Computed values

compound, system, theory, remark, result
Ru(acac)2(CO)2* → Ru(CH3C(O)CHC(CH2)O)(acac)(CO)2* + H* on B-modified Ru(0001) (B coverage 23.9 nm⁻²), "1.59 nm² cell, acac: acetylacetonate", rev-vdW-DF2, the surface itself rearranges; the search may have missed a lower arrangement of the layer, "length of the breaking C-H bond in the transition state 1.77 Å; ν‡ (magnitude of the imaginary frequency, fixed slab) 564 cm⁻¹; Bader charge on the adsorbate in the transition state (net) -1.89 e; ZPE correction to Ea,fwd -0.17 eV"
"SiO2(101) (α-cristobalite, 4.9 single silanols/nm²)", "band of the Si-O stretch of OH bonded to Si (mixed with the motion of the slab's own bonds; bend of OH bonded to Si; 7 modes per cell) at the reacting site before the step Hf-O-H* + HfCl4 → Hf-O-HfCl3* + HCl (earlier: HfCl4 binds at O-H and loses Cl as HCl, then H2O replaces the grafted group's Cl with OH, releasing HCl (three times)), 1.6 nm² cell", rev-vdW-DF2, not checked against measurements, absolute IR intensity A per cell (E-field perpendicular to the surface) 440 km/mol
monoclinic hafnium oxide, "complex of an interstitial H atom and a Sn-for-Hf substitution, net spin 0 μB at charge -1 and 1 μB at charge -2, in a metastable form at charge -2", HSE06, "one charge is never the lowest (negative U); the pair isn't bound at some charges; from an extrapolated curve; such barriers missed their lab check, and real ones can be far lower", "classical electron capture barrier at charge -1 from the configuration coordinate diagram 0.09 eV; non-radiative electron-capture barrier by Marcus theory, starting from charge state -1 0.10 eV"